Compound & Space group & Functional & Result \\
\hline
HgIr$_2$Se$_4$ & Fd$\bar{3}$m & HSE & computed least direct gap 1.40 eV; computed band gap with spin-orbit coupling 1.17 eV \\
SrBePF & P4/nmm & HSE & computed least direct gap 2.01 eV; density 3.73 g/cm³; energy above competing phases -4 meV/atom \\
low-temperature GaLiO$_6$Si$_2$ clinopyroxene & - & HSE & computed least direct gap 6.57 eV \\
AsInSe$_4$Zn$_4$ & R3m & HSE & computed least direct gap 1.13 eV; computed band gap with spin-orbit coupling 0.99 eV \\